According to r2SCAN, Y₃MgZn₄ (R3̄m, No. 166) has an interband ε2 (0.5 eV) of 88, an interband ε2 (0.75 eV) of 31, an interband ε2 (1 eV) of 21, an interband ε2 (1.25 eV) of 17, an interband ε2 (1.5 eV) of 16 and an interband ε2 (2 eV) of 19.